Simulation summary

[HSE06 ΔSCF on r2SCAN+rVV10 geometries] ZrO2(-111) (monoclinic, hydroxylated, bridging OH at 4.5 nm⁻²), C atom (bonded to 3 H and Al; C-Al 1.99 Å) of intact adsorbed AlMe2(OiPr), coverage 0.75 per nm² (remark: not checked against measurements; a bond of the surface opens): C 1s core-level shift (CLS) referenced to C coordinated by 3 H and Al in the free Al(CH3)2(OiPr) molecule = -1.47 eV
[DD-r2SCAN] beta-Ga2O3 (C2/m), nearest-neighbor Zr_Ga–v_O pair, on the Ga site with 6 O neighbours at a mean 2.00 Å and the O site with 3 Ga neighbours at a mean 1.87 Å, net spin 0 μB at charge +1 and 1 μB at charge 0 (remark: the pair isn't bound at some charges; the host also self-traps holes; such values missed their lab check): luminescence band width at 0 K for capture of a hole by the defect with charge 0 = 0.50 eV
[r2SCAN] amorphous Ga-Zn mixed oxide with a molar Ga-to-Zn ratio of 5:1, O atom (bonded to 3 Ga; 3.13 Å from the defect) at an O vacancy with one H 2.2 Å away (charge -1; as H on metal; the missing O was bonded to 2 Ga and 1 Zn; the metals nearest to the vacant site are Ga at 1.6 Å, Ga at 1.7 Å, Zn at 2.4 Å, Ga at 3.0 Å and Ga at 3.1 Å) (remark: not checked against measurements; a learned potential made the glass; metals trap two of the electrons; without the cell's charged background, about 0.2 eV higher per unit of positive charge; with the core hole its sign may differ): O 1s XPS binding energy shift (initial-state approximation) referenced to the mean of all O sites in the defect-free film = -0.28 eV, initial-state O 1s core-level binding energy shift relative to the same atom in the defect-free structure = -0.18 eV
[r2SCAN+rVV10] TiO2 (anatase, 8 f.u.) with Al on 1 of the Ti sites and Cl on 1 of the O sites, lowest arrangement found, stress-free, space group P1, the ideal anatase cell's axes a ≤ b (remark: this method missed its lab check; the cell is polar, so this may be a frozen ferroelectric's response): soft-mode fraction of the ionic dielectric constant along c = 0.28
[RPBE ΔSCF on r2SCAN+rVV10 geometries] adsorbate-free Ru (0001) facet, C atom (bonded to 3 C and Hf) of intact adsorbed Hf(MeCp)2Me(OMe), coverage 0.63 per nm² (remark: not checked against measurements; partly dissociated, with a bond stretched by over 18%; at best metastable, as a reacted form is lower): core-level C 1s binding-energy shift (relative to C bonded to 3 C and Hf in gaseous Hf(MeCp)2Me(OMe), after adding the adsorbate-free surface's work function) = -0.26 eV
[PBEsol ΔSCF on HSE06 geometries] Si3N4 on the polar faces of Al0.25Ga0.75N, Al atom (bonded to 4 N at 1.85 to 1.95 Å; 4.3 Å from the defect's centre; 1.3 Å into the Al0.25Ga0.75N from the interface at the N face (000-1) of Al0.25Ga0.75N) at interstitial H (charge +1; 5.1 Å into the Al0.25Ga0.75N from the interface at the N face (000-1) of Al0.25Ga0.75N) in a stack (remark: atoms' shifts narrowly missed their lab check; one small model of the interface; the frozen core made Al's shifts 12% off in test molecules): Al 2p core-level shift (CLS) from the mean binding energy inside the Al0.25Ga0.75N in the absence of the defect = 0.78 eV, Al 2p core-level shift in the initial-state approximation, relative to the average for atoms inside the Al0.25Ga0.75N in the absence of the defect = 0.72 eV, contribution of final-state effects to the aluminum 2p XPS peak shift from the mean position inside the Al0.25Ga0.75N without the defect = 0.06 eV
[HSE06 on r2SCAN geometries] amorphous InGaZnO4, O atom (bonded to 1 Ga and 2 Zn; to 1 In, 1 Ga and 1 Zn without the defect; 3.83 Å from the defect) at an O vacancy with one H 2.3 Å away (charge -1; as H on metal; the missing O was bonded to 1 In and 2 Ga; the metals nearest to the vacant site are Ga at 1.5 Å, Zn at 1.6 Å, Zn at 2.3 Å, Ga at 2.5 Å and Ga at 3.0 Å) (remark: such values missed their lab check; a learned potential made the glass; metals trap two of the electrons, and in HSE06 such forms are almost never as stable as charge +1): ¹⁷O QCC (C_Q) = 4.71 MHz
[r2SCAN+rVV10] HfO2(001) (monoclinic, hydroxylated, 7.6 bridging OH/nm²), band of the Hf-Cl stretch of Cl bonded to Hf (one mode per cell) at the reacting site after the step O-H* + O-HfCl3* → (O)2HfCl2* + HCl (earlier: HfCl4 binds at O-H and loses Cl as HCl; one surface proton had also moved), 1.1 nm² cell (remark: the product may have lower forms; less sure, as it couples to atoms that were held): contrib. of named motion to band = 75 %
[LDA] polar o-Hf0.5Zr0.5O2 with 6.25% of the cations replaced by Ca and 3.12% of the O sites left vacant as compensation, clamped to the polar phase's (111) plane at 0% biaxial strain, in its own lowest orientation, one quasi-random Hf15Zr15Ca2O62 cell (remark: not checked against measurements): ΔE relative to the polar Pca2_1 film = 0.0 meV per formula unit
[r2SCAN-D4/SMD//B3LYP-D4] Si-N bond breaking by H2O (NH3-assisted, aqueous, Si3N4 cluster model Si(NH2)(OH)2-NH2), 3 further explicit waters, etchant at 1 mol/L, associative path (remark: this method missed its lab check; ωB97M-V's Si-N barriers are far below those from measured etch rates): ΔG‡(25 °C, largest rise from reactants or any earlier minimum) = 41.2 kJ mol⁻¹, log10 of the Eyring rate constant per bond (s⁻¹) at 25 °C and 1 M etchant = 5.6
[LC-ωPBE-D3(BJ)/SMD//B3LYP-D4 with no outer waters] binding of C2H4O7P2⁴⁻ to [Ti(H2O)6]³⁺ in water to give [Ti(C2H5O7P2)(OH)(H2O)3]⁻ and 2 H2O, ligand, in any protonation state: 1-hydroxyethane-1,1-diphosphonate (remark: the same calculation in ωB97M-V/SMD missed its lab check; the method's mean absolute error on like measurements is 10.4 log units): decadic logarithm of the complexation constant at 25 °C = 51.7
[RPBE//rev-vdW-DF2] CH3CH(CH2)CH3 ligand dissociation Al(CH3CH(CH2)CH3)3* → Al(CH3CH(CH2)CH3)2* + CH3CH(CH2)CH3* on the Al/Ni-terminated (110) surface of NiAl at a PF3 precoverage of 1.8 nm⁻², 1.64 nm² cell (remark: an adsorbed state may be short-lived; the saddle has no imaginary mode on a rigid slab; the reactant is unbound in this method, so this means little): Ea from the adsorbed reactant = 0.50 eV
[RPBE//rev-vdW-DF2] surface reaction HCOOH* → CHOH* + O* over Ir(211) in the presence of 1.6 adsorbed acac groups per nm², 1.82 nm² cell, acac: acetylacetonate (remark: not checked against measurements; the layer rearranges into a lower form than its reference; the layer has a lower arrangement that the search missed; the search may have missed a lower arrangement of the layer): reaction energy with each species adsorbed separately = -0.61 eV
[r2SCAN] B4 ZnO, nearest-neighbor N_O–S_O pair, charge +2, C1 symmetry, local vibrational mode: the highest of 4, shared by the defect's S and N (remark: its lab check passed, but had no case like this): harmonic ¹⁴N → ¹⁵N isotope shift for the defect N atom = -17.2 1/cm, harmonic isotope shift for ³²S → ³⁴S at the S atom of the defect = -5.9 1/cm
[r2SCAN-D4//ωB97X-D3(BJ)] reactant complex of the gas-phase reaction MoCp2 + SiF(OH)(OSiH3)2 → MoH(OSiF(OSiH3)2)Cp2, triplet; second reactant: a molecular model of a silanol beside a fluoride; surface modeled: silica (remark: not checked against measurements): H(298 K) − ΣH(free reactants, 298 K) = -40.3 kJ mol⁻¹
[r2SCAN] added oxygen atom in amorphous WN, in one cell, at the most stable site, with nearby atoms W 1.96, W 1.99, W 2.02 Å away (remark: a most stable site has a host atom moved to another place, and a lower one may have been missed; a learned potential made the glass): oxygen vibrational wavenumber in the fixed host (lowest of three modes) = 330 1/cm, ν2 of O (fixed host, ν1 ≤ ν2 ≤ ν3) = 575 1/cm, highest of the three O vibrational frequencies with host atoms fixed = 720 1/cm
[PBEsol] antipolar o-ZrO2 (Pbca) with 6.25% Nd cation substitution compensated by 1.56% vacancies on the O sublattice, clamped to the polar phase's (001) plane at +2% biaxial strain, in its own lowest orientation, one quasi-random Zr30Nd2O63 cell (remark: not checked against measurements): ΔE relative to the polar Pca2_1 film = -13.2 meV per formula unit
[r2SCAN with semicore states] amorphous In-Ga-Zn-O (In:Ga:Zn = 1:2:1), In atom (bonded to 6 O at 2.15 to 2.30 Å), defect-free, quenched sample 6 (remark: such values missed their lab check, which had only other elements; a learned potential made the glass): C_Q (e²qQ/h) of ¹¹⁵In = 219 MHz
[RPBE on r2SCAN geometries] Si(100)-(2×1), with one H on each dimer atom, after adding 5.1 HCl per nm², one impact of a neutral 25 eV Ar atom, incident along the normal, aimed at a point 0.1 Å from the highest Si atom, on a line that passes 1.65 Å from Cl 1.1 Å above the top and 0.10 Å from Si at the top, slab at 0 K (remark: not checked against measurements; one trajectory, not a mean): total-energy difference, final state (relaxed slab, departed species at rest) minus initial state (undisturbed slab, free projectile) = 4.66 eV
[LC-ωPBE-D3(BJ)/SMD//B3LYP-D4] Ge–Ge scission by F⁻ in aqueous media (germanium modeled as the GeH2(GeH3)–GeH3 cluster), 2 further explicit waters, etchant at 1 mol/L, direct path with no adduct (remark: this method missed its lab check; no saddle was found, so a constrained structure stands in for it): Gibbs energy of the Ge–O bond-forming transition state (TS2) at 25 °C measured from the reactants at infinite separation = 146.9 kJ mol⁻¹
[HSE06] α-Ge, nearest-neighbor Sb_Ge–v_Ge pair, at the measured lattice, charge -2, spin 1/2, about Cs symmetry, nucleus: Ge with 4 Ge at 2.45 to 2.46 Å, 4.28 Å from the atom with the most spin, mean of 2 alike (remark: probably depends on the cell's size; the isotropic part lacks core polarization): smallest-magnitude principal value of the ⁷³Ge hyperfine tensor = -2.29 MHz, ⁷³Ge principal hyperfine coupling constant of intermediate magnitude = -2.38 MHz, principal ⁷³Ge HFCC of greatest magnitude = -5.80 MHz
[PW6B95-D3(BJ)//ωB97X-D3(BJ)] gas-phase ligand exchange Ti(N(CH3)2)2Cl2 + Al(CH3)3 → Ti(N(CH3)2)2(CH3)Cl + Al(CH3)2Cl (remark: not checked against measurements): TS enthalpy at 298 K relative to separated reactants (singlet pathway, step 1 of 2) = -29.8 kJ mol⁻¹
[HSE06] wurtzite GaN (P63mc), Zn on Ga's site next to interstitial F, charge -1, spin 1/2, about Cs symmetry, nucleus: Zn with 3 N at 1.95 to 2.02 Å and 1 F at 1.96 Å, part of the defect, 2.91 Å from the atom with the most spin: eQV_zz/h (⁶⁷Zn) = 50.7 MHz, EFG asymmetry (Vxx − Vyy)/Vzz = 0.15, Voronoi atomic spin population ρ = 0.003 electrons, s contribution to the site's PAW-sphere spin magnetisation = -0.001 electrons, p contribution to the site's PAW-sphere spin magnetisation = -0.001 electrons, d-orbital spin population in the atom's PAW sphere = 0.002 electrons
[transition-state theory on rev-vdW-DF2//r2SCAN+rVV10] dimer-reconstructed (100) face of Si0.5Ge0.5 with OH bound to each dimer's silicon atom and H to its germanium partner, alternating sides along the row, etch step (*GeH)(*Si)2Si(OH) + HCl(g) → (*GeH)(*Si)2SiCl + H2O(g) (HCl replacing OH), at the Si that starts bonded to O at 1.66, Si at 2.35, Si at 2.36 and Ge at 2.47 Å, whose 1.66 Å bond breaks, 1.22 nm² cell (remark: r2SCAN+rVV10 missed its lab check on barriers; one random arrangement of the alloy): decadic logarithm of the barrier-crossing frequency per vacant site in s⁻¹ from the gas at 1 Torr and 25 °C = -3.9, decadic logarithm of the barrier-crossing frequency per vacant site in s⁻¹ from the gas at 1 Torr and 250 °C = -1.2, decadic logarithm of the barrier-crossing frequency per vacant site in s⁻¹ from the gas at 1 Torr and 600 °C = 0.3, log10 of the rate constant in s⁻¹ for reaction from the adsorbed state at 25 °C = -1.0, log10 of the rate constant in s⁻¹ for reaction from the adsorbed state at 250 °C = 4.6, log10 of the rate constant in s⁻¹ for reaction from the adsorbed state at 600 °C = 7.6